Computed values

When orthorhombic SnSi$_{11}$ (C222, No. 21) ((001) biaxial strain, ε$_∥$ = +1.5%, ε$_⊥$ = 0) is calculated with DFT (r2SCAN) (remark: doubtful), the strain energy per atom is 5.558 meV/atom. We ran SCAN on orthorhombic Co$_5$PtFeMn (Pmmm, No. 47) (+2% [010] uniaxial strain) and found that its density of states N(E) averaged over approximately E$_F$ ± 0.2 eV is 0.567 states/eV per atom, its spin polarisation near the Fermi level is -47.57 % and its highest spin moment of any atom is 3.647 μB. We ran vdW-DF-C09 on CoCu (Pm-3m) (remark: doubtful: it includes the strain energy of another functional's geometry) and found that its ΔE relative to P2/m is 127.3 meV/atom. When monoclinic ordered PtNiSi$_{0.5}$Ge$_{1.5}$ (Pm, No. 6) ((010) biaxial strain, ε = -1.5%) is calculated with SevenNet-0 (machine-learned potential), the strain energy per atom is 1.395 meV/atom and the mean in-plane stress σ$_∥$ (positive = tensile) is -1.062 GPa.